{"compound": "hydroxyl-terminated wurtzite ZnO(0001) with bridging OH at a surface density of 5.6 nm⁻²", "system": "surface Zn atom (bonded to 4 O; 1.3 Å below the adsorbate-free surface's top heavy atom) beside the adsorbed product of the step OH* + N2H4 → NHNH2* + H2O, coverage 0.92 per nm²", "method": "r²SCAN ΔSCF on r²SCAN+rVV10 geometries", "remark": "the slab has an unscreened polarization field; the product may have lower forms", "relaxation contribution to the Zn 2p3/2 chemical shift with respect to the substrate peak [eV]": 0.20}